Calculated properties

Q: What does detailed balance with unit sticking on optB88-vdW//rev-vdW-DF2 give for CF4 adsorbed on Rh(100) (remark: the same calculation in rev-vdW-DF2 missed its lab check on binding energies)?
A: The log10 of the desorption rate constant in s⁻¹ at 200 °C is 12.7, the log10 of the desorption rate constant in s⁻¹ at 300 °C is 12.9 and the log10 of the desorption rate constant in s⁻¹ at 400 °C is 13.0.

Q: What does detailed balance with unit sticking on optB88-vdW//rev-vdW-DF2 give for HCl on Al-terminated Ni2Al3(10-11) (remark: the same calculation in rev-vdW-DF2 missed its lab check on binding energies; some starts fell apart, so it may be short-lived)?
A: The log10 of the desorption rate constant in s⁻¹ at 200 °C is 11.0, the log10 of the desorption rate constant in s⁻¹ at 300 °C is 11.5 and the log10 of the desorption rate constant in s⁻¹ at 400 °C is 11.7.

Q: What does detailed balance with unit sticking on RPBE//rev-vdW-DF2 give for Al(dmap)Cl2 adsorbed on Al-terminated NiAl(100) (dmap: 1-dimethylamino-2-propoxide) (remark: the same calculation in rev-vdW-DF2 missed its lab check on binding energies)?
A: The log10 of the desorption rate constant in s⁻¹ at 200 °C is 8.5, the log10 of the desorption rate constant in s⁻¹ at 300 °C is 10.2 and the log10 of the desorption rate constant in s⁻¹ at 400 °C is 11.4.

Task: estimate the detailed balance with unit sticking on optB88-vdW//rev-vdW-DF2 result for adsorbed CH3OH on the Al-terminated ZrAl3(110) slab in the D0₂₃ structure (remark: the same calculation in rev-vdW-DF2 missed its lab check on binding energies).
Answer: log10 of the desorption rate constant in s⁻¹ at 200 °C 8.2, log10 of the desorption rate constant in s⁻¹ at 300 °C 9.5 and log10 of the desorption rate constant in s⁻¹ at 400 °C 10.4

Q: What does detailed balance with unit sticking on optB88-vdW//rev-vdW-DF2 give for Al(CH3)ClI adsorbed on Al/Cu-terminated η2-CuAl(001) (axes b < c < a) (remark: the same calculation in rev-vdW-DF2 missed its lab check on binding energies)?
A: The log10 of the desorption rate constant in s⁻¹ at 200 °C is -5.0, the log10 of the desorption rate constant in s⁻¹ at 300 °C is -1.1 and the log10 of the desorption rate constant in s⁻¹ at 400 °C is 1.6.

Task: estimate the detailed balance with unit sticking on rev-vdW-DF2 result for cod adsorbed on Ir(100) (cod: 1,5-cyclooctadiene) (remark: this method missed its lab check on binding energies).
Answer: log10 of the desorption rate constant in s⁻¹ at 200 °C -11.4, log10 of the desorption rate constant in s⁻¹ at 300 °C -6.1 and log10 of the desorption rate constant in s⁻¹ at 400 °C -2.4